Simulation summary

At the r2SCAN level, a substitutional arsenic impurity at the selenium site (As_{Se}) (site 2 of 3) in Ba2Se3S [P1, triclinic] (1/18 substitution) shows a total spin moment per cell of 1 μ_B and a maximum site-projected spin moment of 0.281 μ_B.
According to r2SCAN, a substitutional arsenic impurity at the sulfur site (As_{S}) in NaBaAgSnS4 [I-4, tetragonal] (6.25% As substitution) has a total spin moment per cell of 1 μ_B and a maximum site-projected spin moment of 0.277 μ_B.
According to HSE06+SOC, Cu substituting for Mg in MgAl2O4 spinel [Fd-3m] (25% Cu) has a total spin moment per cell of 0.949 μ_B, a maximum site-projected spin moment of 0.768 μ_B and a highest atom-resolved orbital moment mL in absolute value of 0.391 μ_B.
According to rVV10, a substitutional arsenic impurity at the molybdenum site (As_{Mo}) in ZrMo2O8 [P-3m1, trigonal] (25% As substitution) has a total spin moment per cell of 1 μ_B and a maximum site-projected spin moment of 0.445 μ_B.
According to r2SCAN, a substitutional selenium impurity at the chlorine site (Se_{Cl}) (site 3 of 6) in FeCl3 [P1, triclinic] (1/24 substitution) has a total spin moment per cell of 1 μ_B and a maximum site-projected spin moment of 3.794 μ_B.
According to PBEsol, a substitutional nickel impurity at the copper site (Ni_{Cu}) (site 2 of 2) in KCu2NbSe4 [Pm, monoclinic] (1/8 substitution) has a total spin moment per cell of 1 μ_B and a maximum site-projected spin moment of 0.535 μ_B.
According to r2SCAN+rVV10, a substitutional indium impurity at the lead site (In_{Pb}) (5-fold site) in Pb3CdS4 [Imm2, orthorhombic] (1/9 substitution) (remark: doubtful: the moment doesn't fit the electron count, so bands are partly filled on this k-mesh) has a total spin moment per cell of 0.852 μ_B and a maximum site-projected spin moment of 0.177 μ_B.
According to r2SCAN50, a neutral Sn interstitial in HfSn3S6Se2 [P3m1] (36-atom cell) (remark: doubtful) has a total spin moment per cell of 0.500 μ_B and a maximum site-projected spin moment of 0.056 μ_B.
According to HSE06, a substitutional iron impurity at the chromium site (Fe_{Cr}) in HfCrN [P4/nmm, tetragonal] (1/8 substitution) (remark: doubtful) has a total spin moment per cell of 3.387 μ_B and a maximum site-projected spin moment of 3.280 μ_B.
At the HSE06 level, a neutral copper-site vacancy (V_{Cu}) in Ca3Mg2Cu2P4 [P-3m1, trigonal] (periodic cell with 33 atoms) (remark: doubtful) shows a total spin moment per cell of 0.000 μ_B and a maximum site-projected spin moment of 0.000 μ_B.
At the SCAN+rVV10 level, a neutral O vacancy (site 1 of 2) in Tl2Cr2PbO8 [R-3m] (26-atom cell) shows a total spin moment per cell of 2 μ_B and a maximum site-projected spin moment of 1.993 μ_B.
According to r2SCAN+rVV10, a substitutional magnesium impurity at the silver site (Mg_{Ag}) in NaAg3TiTe4 [P-43m, cubic] (1/12 substitution) has a total spin moment per cell of 1 μ_B and a maximum site-projected spin moment of 0.539 μ_B.
According to PBEsol, neutral interstitial phosphorus (P_{i}) in CaGeP2O8 [C2/c, monoclinic] (periodic cell with 48 atoms) has a total spin moment per cell of 1 μ_B and a maximum site-projected spin moment of 0.242 μ_B.
At the r2SCAN level, a neutral Mg vacancy (site 2 of 2) in Mg2IrInO6 [R3] (40-atom cell) (remark: not the ground state; doubtful) shows a total spin moment per cell of 10 μ_B.
According to r2SCAN, a neutral F interstitial in CdSbO3 [R3] (30-atom cell) (remark: doubtful) has a total spin moment per cell of 0.125 μ_B and a maximum site-projected spin moment of 0.023 μ_B.
According to r2SCAN+D3(BJ)-ATM, a substitutional antimony impurity at the zinc site (Sb_{Zn}) (site 1 of 2) in CdZn3S4 [P-4m2, tetragonal] (1/12 substitution) has a total spin moment per cell of 1 μ_B and a maximum site-projected spin moment of 0.299 μ_B.